[DFT (LDA)] BaPt2Cu2Au (Cccm): E_form = -0.31 eV per atom
[mBEEF] Sc2Cr2CSi2 (C2/m), neutral Si-on-C antisite, 28-atom cell, from the pure elements (remark: doubtful: it includes the strain energy of another functional's geometry): formation energy E_f = 2.39 eV
[PET-OMAD-S (machine-learned potential)] tetragonal Rb2CdCl2Br2 (I4/mmm, no. 139): shear modulus (VRH average) = 7.33 GPa, Hill Young's modulus E_H = 19.50 GPa, C11 = 39.19 GPa, C12 = 8.64 GPa, C13 = 10.84 GPa, C33 = 32.95 GPa
[PET-OMat-S (machine-learned potential)] orthorhombic V2MoGe6 (C222, no. 21), v_V⁰, relative to the pure elements, supercell of 36 atoms: formation energy E_f = 1.78 eV
[vdW-DF-C09] orthorhombic zirconium pentatelluride (ZrTe5) (Cmcm, no. 63), Sn_Zr, substituted fraction x = 1/6: calculated HOMO-LUMO gap = 0.000 eV
[DFT-r2SCAN] monoclinic Na5AuBr3Cl (Cm, no. 8): calculated band gap = 3.29 eV
[DFT-PBEsol] CoCu (R-3m), (10-11) surface, 6.4 Å film: net spin moment = 0.82 μB per atom
[DFT-PBEsol] tetragonal ZrVPt6 (P4/mmm, no. 123), v_V⁰, relative to the pure elements, supercell of 32 atoms: formation energy E_f = 1.35 eV
[DFT (LDA)] trigonal BaBi2O6 (P-31m, no. 162), (10-11) face, 11.1 Å thick film: IP = 6.89 eV
[r2SCAN-L] triclinic CdBiSb (P1, no. 1), V_Cd⁰ (site 2 of 2), relative to the pure elements, supercell of 36 atoms (remark: doubtful: it includes the strain energy of another functional's geometry): formation energy E_f = 0.18 eV
[DSH] ZnAl2SnO6 (R3), neutral Al vacancy (site 1 of 2), 40-atom cell (remark: doubtful): calculated widest gap in the density of states around E_F = 2.717 eV
[DFT-HSE06] monoclinic ZrNb4CrC6 (P2/m, no. 10) (remark: not the ground state): near-Fermi-level density of states (DOS, window half-width ≈ 0.4 eV) = 0.233 states/eV per atom, spin polarization near the Fermi level = 6.53 %, maximum site-projected spin moment = 2.648 μ_B